DFT results

| Formula | Symmetry | Functional | Span between the two doping limits [eV] |
|---|---|---|---|
| tetragonal SnCd2GeP4 | I-4, No. 82 | derived from HSE06, and from the study of doping limits (r2SCAN, against HSE06's band edges) | 1.41 |
| Ba2MgMoO6 | Fm-3m | derived from HSE06, and from the study of doping limits (r2SCAN, against HSE06's band edges) | 3.05 |
| tetragonal ZnHgGe2As4 | I-4, No. 82 | derived from HSE06, and from the study of doping limits (r2SCAN+rVV10, against HSE06's band edges) | 0.81 |
| monoclinic Zn2MgTe3 | Cc, No. 9 | derived from HSE06, and from the study of doping limits (r2SCAN+rVV10, against HSE06's band edges) | 2.31 |
| pseudocubic Si3P4 | P-43m, No. 215 | derived from HSE06, and from the study of doping limits (r2SCAN+rVV10, against HSE06's band edges) | 2.43 |
| CuCd2AlS4 | Cm | derived from HSE06, and from the study of doping limits (r2SCAN, against HSE06's band edges) | 0.63 |
| cubic HfCa6O8 | Fm-3m, No. 225 | derived from HSE06, and from the study of doping limits (r2SCAN, against HSE06's band edges) | 3.64 |
| monoclinic HgCu2GeSeS3 | Cm, No. 8 | derived from HSE06, and from the study of doping limits (r2SCAN, against HSE06's band edges) | 0.70 |
| orthorhombic HgCu2GeTe2S2 | Fmm2, No. 42 | derived from HSE06, and from the study of doping limits (r2SCAN, against HSE06's band edges) | 0.49 |
| tetragonal SnGe2Si | I-42d, No. 122 | derived from HSE06, and from the study of doping limits (r2SCAN, against HSE06's band edges) | 2.67 |
| monoclinic Cu2B2SeS3 | C2, No. 5 | derived from HSE06, and from the study of doping limits (r2SCAN, against HSE06's band edges) | 1.58 |